First-principles data

LuBiO₃ [R3̄, rhombohedral] by r2SCAN -> hole mass (in the ab plane) 2.7 m_e, hole mass (along c) 8.4 m_e
Li₄TlSbO₆ [C2/m, monoclinic] by r2SCAN -> hole mass (along [101]) 0.59 m_e, hole mass (along b) 1.4 m_e, hole mass (along [10−1]) 9.0 m_e
NdY2In3Se6 [C2/m] by r2SCAN+rVV10 -> hole mass (normal to the ab plane) 0.14 m_e, hole mass (along a) 0.36 m_e, hole mass (along b) 0.36 m_e
CsPb₂F₅ [I4/mmm, tetragonal] by r2SCAN+rVV10 -> hole mass (in the ab plane) 0.70 m_e
PtP₂Br₈ [C2/m, monoclinic] by r2SCAN+rVV10 -> hole mass (at 15° from a) 3.2 m_e, hole mass (at 15° from the normal to the ab plane) 8.5 m_e, hole mass (along b) 25 m_e
BaMnS₃ [C2/c, monoclinic] by r2SCAN -> hole mass (along b) 0.81 m_e, hole mass (at 12° from a) 1.1 m_e, hole mass (at 12° from the normal to the ab plane) 2.9 m_e
Ba₅H(BO₃)₃ [C222₁, orthorhombic] by r2SCAN -> hole mass (along a) 3.6 m_e, hole mass (along c) 8.8 m_e, hole mass (along b) 10 m_e
Ca3Fe2Hf2SiO12 [I41/acd] by r2SCAN+U -> hole mass (along c) 14 m_e
C₂₀H₈Br₂O₂ [P2₁/c, monoclinic] by r2SCAN+rVV10 -> hole mass (along a) 2.2 m_e, hole mass (along b) 8.2 m_e
C16H19NO2S [P-1] by r2SCAN+rVV10 -> hole mass (along a) 4.1 m_e
K₂AtF [P4/nmm, tetragonal] by r2SCAN+rVV10 -> hole mass (in the ab plane) 1.5 m_e, hole mass (along c) 25 m_e
Na4CdU3N8 [R-3m] by r2SCAN -> hole mass (in the ab plane) 0.99 m_e, hole mass (along c) 7.4 m_e
HfP₂O₇ [Pnnm, orthorhombic] by r2SCAN -> hole mass (along c) 1.7 m_e, hole mass (along b) 3.2 m_e, hole mass (along a) 6.7 m_e
CsBiTeO6 [P312] by r2SCAN -> hole mass (in the ab plane) 7.0 m_e, hole mass (along c) 12 m_e
CaMn₃Br₈ [R3̄m, rhombohedral] by r2SCAN+U+rVV10 -> hole mass (in the ab plane) 2.3 m_e
NdMo₂SbO₉ [C2/c, monoclinic] by r2SCAN -> hole mass (at 11° from [10−1]) 5.8 m_e, hole mass (at 2° from [101]) 19 m_e, hole mass (along b) 41 m_e
Ti2VSe4 [C2/m] by r2SCAN -> hole mass (at 22° from [101]) 1.0 m_e, hole mass (along b) 1.4 m_e, hole mass (at 21° from [10−1]) 3.5 m_e
Pb₂RhF₈ [P1̄, triclinic] by r2SCAN -> hole mass (at 21° from [10−1]) 1.8 m_e, hole mass (at 17° from [01−1]) 2.0 m_e, hole mass (at 6° from [111]) 4.9 m_e
Cs₃PbCo₂F₉ [P3̄m1, trigonal] by r2SCAN+U -> hole mass (in the ab plane) 24 m_e
InPO₄ [Pnma, orthorhombic] by r2SCAN -> hole mass (along c) 1.2 m_e, hole mass (along b) 2.9 m_e, hole mass (along a) 6.6 m_e
Rb₃La₃NpSe₈ [R3̄m, rhombohedral] by r2SCAN+rVV10 -> hole mass (in the ab plane) 3.3 m_e, hole mass (along c) 26 m_e
Fe₂Si₃ [P4̄c2, tetragonal] by r2SCAN -> hole mass (in the ab plane) 0.86 m_e, hole mass (along c) 0.26 m_e
AM-1 (Na₂TiSi₄O₁₁·2H₂O) by r2SCAN -> hole mass (in the ab plane) 13 m_e, hole mass (along c) 6.7 m_e
C2H6Zn [P21/c] by r2SCAN+rVV10 -> hole mass (at 5° from a) 1.5 m_e, hole mass (along b) 1.8 m_e, hole mass (at 5° from the normal to the ab plane) 4.7 m_e